NH3 on α-cristobalite SiO2 (101) with 4.9 OCH3 per square nanometre, coverage 0.61 per nm², intact by rev-vdW-DF2//r2SCAN+rVV10 (remark: not checked against measurements; distant slab atoms move, so it may depend on the cell's size; at best metastable, as a reacted form is lower in r2SCAN+rVV10) -> adsorption energy (negative if bound) -0.25 eV